[PBEsol on rescaled r2SCAN geometries] CuAl2 in I4/mcm, free-standing 1.1 nm thick (100) film, 11 atomic layers, both faces Al-terminated and cut 1.09 Å above the next Al layer, with 3.5 H atoms/nm² adsorbed in an ordered layer on the top face, 300 K, current along [010] (remark: not checked against measurements; partly reconstructed from the ideal cut): ballistic conductance per width = 9.84 G₀/nm, ballistic conductance per cross-sectional area = 0.692 ×10¹⁵ S/m², ratio to the bulk's ballistic conductance per area = 0.725, ratio to the bulk's conductivity (at the same constant relaxation time) = 0.545, ratio to the clean film's ballistic conductance (along the same crystal direction) = 0.774
[RPBE on rescaled r2SCAN geometries] TiSi2 in #70, freestanding 1.24-nm-thick (010)-oriented thin film, at 300 K with current in the [10-1] direction, ordered oxygen adatoms on the upper surface at 4.9 per nm², 18 atomic planes, both surfaces ending in silicon and cut 0.72 Å above the nearest underlying titanium plane, axes a, b, c in order of increasing length (remark: not checked against measurements): ballistic conductance per width = 6.64 G₀/nm, ballistic conductance per cross-sectional area = 0.412 ×10¹⁵ S/m², ratio to the bulk's ballistic conductance per area = 0.716, ratio to the bulk's conductivity (at the same constant relaxation time) = 0.494, ratio to the clean film's ballistic conductance (along the same crystal direction) = 0.903
[RPBE on rescaled r2SCAN geometries] AlSc in #221, freestanding 0.68-nm-thick (111)-oriented thin film, thickness 7 atomic layers, two Al-terminated surfaces, T = 300 K, I ∥ [1-21] (remark: not checked against measurements): ballistic conductance per width (Fermi level shifted by -0.2 eV) = 4.22 G₀/nm, ballistic conductance per width (Fermi level shifted by -0.1 eV) = 2.63 G₀/nm, ballistic conductance per width (Fermi level shifted by +0.1 eV) = 3.25 G₀/nm, ballistic conductance per width (Fermi level shifted by +0.2 eV) = 2.48 G₀/nm